* GaIr3 (Pm-3m): DFT-PBEsol lowest optical phonon at the zone centre (negative if imaginary) 85.88 cm⁻¹
* Ge3Si7 (Imm2): PET-OMAD-S (machine-learned potential) lowest optical phonon at the zone centre (negative if imaginary) 82.54 cm⁻¹
* AgCl2Li (P4/mmm): PET-OMat-S (machine-learned potential) lowest optical phonon at the zone centre (negative if imaginary) -81.27 cm⁻¹
* B11 AgZr: DFT-r2SCAN lowest optical phonon at the zone centre (negative if imaginary) 124.8 cm⁻¹
* half-Heusler GePtTi (F-43m): DFT-PBE lowest optical phonon at the zone centre (negative if imaginary) 189.1 cm⁻¹, mean electronic relative permittivity 19.83, long-wavelength refractive index (mean over directions) 4.454, birefringence (extraordinary less ordinary index) 0.000
* AlB2-type ScB2 (P6/mmm), -1.5% uniaxial strain along [1-100], other dimensions held: DFT-r2SCAN lowest optical phonon at the zone centre (negative if imaginary) 420.7 cm⁻¹
* boron nitride (BN) (P-6m2): GFN1-xTB (tight binding) lowest optical phonon at the zone centre (negative if imaginary) 11.06 cm⁻¹
* hexagonal close-packed elemental cadmium, under biaxial strain of -1% in the (0001) plane: MACE-MPA-0 (machine-learned potential) lowest optical phonon at the zone centre (negative if imaginary) 29.59 cm⁻¹
* CdHg3S3Te (P3m1): DFT-PBEsol lowest optical phonon at the zone centre (negative if imaginary) 15.09 cm⁻¹
* Cd2IP (P3m1), +1% uniaxial strain parallel to [11-20]: DFT (LDA) lowest optical phonon at the zone centre (negative if imaginary) 27.56 cm⁻¹
* Ba2ZrSnO6 (Fm-3m), on the lattice of Ba2TiSnO6: DFT-PBE lowest optical phonon at the zone centre (negative if imaginary) 41.20 cm⁻¹, mean electronic relative permittivity 4.561, long-wavelength refractive index (mean over directions) 2.136, birefringence (extraordinary less ordinary index) 0.000
* In4PAs2Sb (Amm2): PET-OMat-S (machine-learned potential) lowest optical phonon at the zone centre (negative if imaginary) 31.02 cm⁻¹
* BBa3O3P (P6_3/mmc), +2% equibiaxial strain in (0001), other strain components zero: DFT-r2SCAN lowest optical phonon at the zone centre (negative if imaginary) 43.56 cm⁻¹, mean electronic relative permittivity 4.677, long-wavelength refractive index (mean over directions) 2.163
* CrBr3, sheet: DFT-PBE lowest optical phonon at the zone centre (negative if imaginary) 63.80 cm⁻¹
* NiSn2Zn (P-3m1), 2.5 GPa: DFT (LDA) lowest optical phonon at the zone centre (negative if imaginary) 129.9 cm⁻¹
* CdN2V (R-3m): MACE-MPA-0 (machine-learned potential) lowest optical phonon at the zone centre (negative if imaginary) -158.9 cm⁻¹
* BiInSe3, 2D slab: DFT-PBE lowest optical phonon at the zone centre (negative if imaginary) 26.04 cm⁻¹
* Ca2O6TiZr (I4/m), in the Sr2ZrTiO6 lattice: DFT-PBEsol lowest optical phonon at the zone centre (negative if imaginary) -135.1 cm⁻¹, mean electronic relative permittivity 5.448, long-wavelength refractive index (mean over directions) 2.334, birefringence (extraordinary less ordinary index) 0.030
* orthorhombic SiSe2 (Ibam), +1.5% biaxial strain in the (001) plane: CHGNet 0.3.0+D3(BJ) (machine-learned potential) lowest optical phonon at the zone centre (negative if imaginary) 45.21 cm⁻¹
* trisodium arsenide (Na3As) (Fm-3m): PET-OMat-S (machine-learned potential) lowest optical phonon at the zone centre (negative if imaginary) 78.72 cm⁻¹
* HgMg2SeTe2 (P3m1), under biaxial strain of +2.4% in the (0001) plane: PET-OMAD-S+D3(BJ) (machine-learned potential) lowest optical phonon at the zone centre (negative if imaginary) 21.43 cm⁻¹
* GaAlNAs (P3m1): DFT (LDA) (remark: doubtful: differences from other cells or methods may come from unequal k-meshes, smearings or other settings) lowest optical phonon at the zone centre (negative if imaginary) 92.03 cm⁻¹
* CrO6W, 2D slab, in the WMoO6 lattice: SevenNet-0 (machine-learned potential) lowest optical phonon at the zone centre (negative if imaginary) -227.2 cm⁻¹
* monoclinic ZrO2 (P21/c), at 7.5 GPa: DFT-PBEsol lowest optical phonon at the zone centre (negative if imaginary) 175.8 cm⁻¹, mean electronic relative permittivity 5.407, long-wavelength refractive index (mean over directions) 2.325; vs experiment: ZrO2 (monoclinic, P21/c) at ambient pressure: refractive index 2.13 (at 589 nm); ZrO2 (phase not stated) at ambient pressure: electronic permittivity 4.8 (refractive index squared)
* Al2IrRh (P4/mmm), +2% equibiaxial strain in (001), other strain components zero: DFT-r2SCAN lowest optical phonon at the zone centre (negative if imaginary) 117.0 cm⁻¹
* TlYS2 (R-3m), on the lattice of TlBiS2: DFT-PBEsol lowest optical phonon at the zone centre (negative if imaginary) 46.90 cm⁻¹
* AlGaSe3 (R-3): DFT (LDA) lowest optical phonon at the zone centre (negative if imaginary) 65.31 cm⁻¹
* zirconium dialuminide (ZrAl2) (Fd-3m): DFT-PBEsol (remark: doubtful: differences from other cells or methods may come from unequal k-meshes, smearings or other settings) lowest optical phonon at the zone centre (negative if imaginary) 156.0 cm⁻¹
* tetragonal lanthanum orthoniobate, under biaxial strain of +1.5% in the (001) plane: PET-MAD-S 1.6+D3(BJ) (machine-learned potential) lowest optical phonon at the zone centre (negative if imaginary) 87.82 cm⁻¹
* Sb2SeTe2, 2D slab, biaxial in-plane strain ε = +3.6%: DFT (LDA) lowest optical phonon at the zone centre (negative if imaginary) 48.61 cm⁻¹
* Ga5NSb4 (I-4): PET-MAD-S 1.6 (machine-learned potential) lowest optical phonon at the zone centre (negative if imaginary) 70.29 cm⁻¹
* Cr3Si-type AsV3: DFT (LDA) lowest optical phonon at the zone centre (negative if imaginary) 158.0 cm⁻¹